According to HSE06@PBE, rubidium fluoride(001) surface (space group Fm-3m, No. 225) (8.2 Å slab) has a calculated minimum direct band gap of 6.927 eV. When bulk RbF (Fm-3m) is measured, the band gap is 10.4 eV.
At the HSE06@PBE level, the (001) surface of ZnS (space group P42/mnm) (11.4 Å film) shows an ionization potential of 6.87 eV. As measured, ZnS (phase not stated) has an ionisation energy of 7.6 eV.
At the DFT-PBE level, zinc-blende silicon carbide(110) surface (18.6 Å layer with hydrogen surface passivation) shows a film thickness t between the outermost non-hydrogen atom centers of 17.00 Å and a smallest separation between two non-hydrogen atoms of 1.874 Å.
According to optB88-vdW, Ti3CN2 (space group P-3m1, No. 164) has a calculated band gap of 0.00 eV.